Simulation summary

formation of C* and H* from surface-bound CH on the (110) facet of Mo with preadsorbed O at an areal density of 10.7 nm⁻², 1.12 nm² cell by harmonic transition-state theory on rev-vdW-DF2 (remark: this method missed its lab check on clean surfaces' barriers; the layer rearranges into a lower form than its reference; the layer has a lower arrangement that the search missed; the layer rearranges into a higher form than its reference, and a lower one may exist) → log10 kb (s⁻¹ per site, unit coverages) at 300 °C 3.9
SiBr3Cl* → SiBr2Cl* + Br* on the Si/Ti-terminated C54-TiSi2(131) surface (lattice parameters a < b < c) by harmonic transition-state theory on r2SCAN+rVV10//rev-vdW-DF2 (remark: the same calculation in rev-vdW-DF2 missed its lab check on barriers; it probably has a faster way to split; no saddle, as the path falls straight to the products; a reactant or product has no intact minimum) → log10 kb (s⁻¹ per site, unit coverages) at 300 °C -11.1
reaction Ru(C2H5)Cp(CO)* → RuCp(CO)* + C2H5* on Ru(10-11) by harmonic transition-state theory on optB88-vdW//rev-vdW-DF2 (remark: the same calculation in rev-vdW-DF2 missed its lab check on barriers; the barrier may be far too high, as the path may not begin at the reactant's lowest pose; the path may not begin at the reactant's pose) → log10 kb (s⁻¹ per site, unit coverages) at 300 °C 0.3
the reaction HCl* → Cl* + H* on Si-terminated tetragonal MoSi2(112) precovered with 9.7 N per nm², 1.24 nm² cell by harmonic transition-state theory on r2SCAN+rVV10//rev-vdW-DF2 (remark: the same calculation in rev-vdW-DF2 missed its lab check on clean surfaces' barriers; the surface itself rearranges; the layer rearranges into a lower form than its reference; the layer has a lower arrangement that the search missed; the barrier may be too high, as the path starts above the reactants' lowest state; may include a further rebuilding of the surface) → log10 kb (s⁻¹ per site, unit coverages) at 300 °C -10.2